- Mg2O3V (Immm, no. 71): TASK largest local magnetic moment (spin contribution) 2.664 μB
- Cs2MnF6 (P-3m1): mBEEF largest local magnetic moment (spin contribution) 2.776 μB
- Ce2S2Te (P-3m1, no. 164): DFT (r2SCAN) largest local magnetic moment (spin contribution) 0.965 μB
- C14H24N2NiO15P4 (C2/c, no. 15), (001) in-plane biaxial strain of +2%: rVV10 largest local magnetic moment (spin contribution) 1.591 μB